Formula; Symmetry; Theory; Result
tetragonal Ba11(CN2)2N6; P42/mnm, No. 136; r²SCAN shifted to the HSE06 gap; "calculated energy difference ΔE (absorption onset minus band gap) 0.49 eV; direct absorption onset at α = 10 μm⁻¹ 2.34 eV; linear absorption coefficient (direct transitions, 589 nm) 4.6 per μm; limiting efficiency of a 0.5-micrometre-thick solar cell based on the direct absorption spectrum 17.7 %"
tetragonal FrK2PdF5; P4/mbm, No. 127; r²SCAN shifted to the HSE06 gap; "n_o(589 nm) 1.57; n (E ∥ c, λ = 589 nm) 1.59"
tetragonal AgCuIn2Te4; I-42m, No. 121; r²SCAN+rVV10; "conduction-band density-of-states effective mass 0.046 m0; CB effective density of states at room temperature 2.5e+17 cm^-3; spacing of the two lowest CBs 1.52 eV; hole effective mass 0.48 m0; m_h* (DOS) 1.1 m0; effective density of states in the valence band at room temperature 2.8e+19 cm^-3"
orthorhombic TaAl2; Cmcm, No. 63; r2SCAN meta-GGA; heat of formation -0.29 eV/atom
triclinic Cu2TiV3(PO4)6; P1, No. 1; HSE06 hybrid DFT; calculated smallest direct gap 0.53 eV
tetragonal Cs2VBr4; I4/mmm, No. 139; HSE06 hybrid DFT; largest sphere-integrated V moment magnitude 2.61 Bohr magnetons
hexagonal Ni6PtGa; P-6m2, No. 187; r2SCAN meta-GGA; "size of the spin moment per nickel atom with spin-orbit interaction included 0.58 Bohr magnetons; size of the spin moment per platinum atom with spin-orbit interaction included 0.32 Bohr magnetons; total m_s (with SOC) 3.43 μB per formula unit"
orthorhombic Ir2ZnSi; Cmcm, No. 63; r2SCAN meta-GGA; "Im ε_inter at ħω = 0.5 eV 68; Im ε_inter at ħω = 0.75 eV 36; Im ε_inter at ħω = 1 eV 20; Im ε_inter at ħω = 1.25 eV 13; Im ε_inter at ħω = 1.5 eV 13; Im ε_inter at ħω = 2 eV 18"
monoclinic La6Pt2AsSe3; C2/m, No. 12; r²SCAN+rVV10; atomic volume 28.4 Å^3/atom
orthorhombic Li8Sm7Ge10; Cmmm, No. 65; r2SCAN meta-GGA; "Sm-5d N(E_F) per eV per Sm atom 0.24; Ge-4s N(E_F) per eV per Ge atom 0.007; Ge-4p N(E_F) per eV per Ge atom 0.18"
monoclinic Ti5P2; C2/c, No. 15; r2SCAN meta-GGA; N(E_F) 0.75 per eV per atom
monoclinic La6As3P2S; C2/m, No. 12; r²SCAN+rVV10; atomic volume 28.1 Å^3/atom
trigonal CoPtIrO6; P-31c, No. 163; r²SCAN+U; spin polarization of the density of states at the Fermi level 81 %
hexagonal InGa3Se4; P63mc, No. 186; r²SCAN+rVV10; "principal EFG component V_zz at the In site -14.4 ×10²¹ V/m²; In-site field-gradient asymmetry parameter 0.00; In quadrupolar coupling constant C_Q (absolute value) 269 MHz; highest In NQR frequency 44.9 MHz"
rhombohedral UMo6S8; R-3, No. 148; r2SCAN meta-GGA; "ω_p 1.27 eV; rms electron group velocity at E_F 1.63 ×10⁵ m/s; electrical resistivity times electron MFP 55.4 ×10⁻¹⁶ Ω m²; lowest free-carrier plasma energy 0.93 eV; largest intraband plasma frequency 1.77 eV; ρλ along the most favorable axis 31.4 ×10⁻¹⁶ Ω m²"
monoclinic Ca2NpO5; C2/c, No. 15; r²SCAN shifted to the HSE06 gap; "n (E ∥ c, λ = 589 nm) 1.90; index of refraction for 589 nm light polarized perpendicular to the bc-plane 1.98; index of refraction along b at a wavelength of 589 nm 2.01"
tetragonal Ta2Ni3; P4/nmm, No. 129; r2SCAN meta-GGA; atomic volume 13.4 Å^3/atom
tetragonal Zr4MnIr3; I4/mmm, No. 139; r2SCAN meta-GGA; atomic volume 18.1 Å^3/atom
trigonal SrBiTeO6; P-31c, No. 163; r2SCAN meta-GGA; "principal EFG component V_zz at the Sr site -1.14 ×10²¹ V/m²; Sr-site field-gradient asymmetry parameter 0.00; Sr quadrupolar coupling constant C_Q (absolute value) 8.37 MHz; highest Sr NQR frequency 1.40 MHz; principal EFG component V_zz at the Bi site 17.8 ×10²¹ V/m²; Bi-site field-gradient asymmetry parameter 0.00"
Ni2Pt4Cu3; C2/m; r2SCAN meta-GGA; calculated bandgap 0.00 eV
Mg2Ir2Al3; C2/m; r2SCAN meta-GGA; "absorption cross section per particle volume (C_abs/V) for a small sphere immersed in water, 400 to 700 nm 19 μm²/μm³; absorption cross section per particle volume (C_abs/V) for a small sphere immersed in water, 700 to 1350 nm 6.6 μm²/μm³"
orthorhombic Ba2MnZrSe5; Cmc21, No. 36; r²SCAN+rVV10 shifted to the HSE06 gap; "calculated energy difference ΔE (absorption onset minus band gap) 0.31 eV; direct absorption onset at α = 10 μm⁻¹ 2.51 eV; linear absorption coefficient (direct transitions, 589 nm) 2.0 per μm; limiting efficiency of a 0.5-micrometre-thick solar cell based on the direct absorption spectrum 23.0 %"
monoclinic C4H10CuIN2; C2/m, No. 12; r²SCAN+rVV10; "principal EFG component V_zz at the N site -7.79 ×10²¹ V/m²; N-site field-gradient asymmetry parameter 0.16; N quadrupolar coupling constant C_Q (absolute value) 3.85 MHz; highest N NQR frequency 3.04 MHz; principal EFG component V_zz at the Cu site 5.31 ×10²¹ V/m²; Cu-site field-gradient asymmetry parameter 0.95"
Ba2Au2In; C2/c; r2SCAN meta-GGA; N(E_F) 0.62 per eV per atom